Th9Ni2As9 in I4/mmm by DFT-r2SCAN => volume per atom 25.0 Å^3/atom
NbCuAl in Imma by DFT-r2SCAN => volume per atom 14.5 Å^3/atom
Co3 W4 in P6/mmm by DFT-r2SCAN => volume per atom 13.4 Å^3/atom
Ba1 Bi1 Hg1 K1 in F-43m by DFT-HSE06 => volume per atom 37.7 Å^3/atom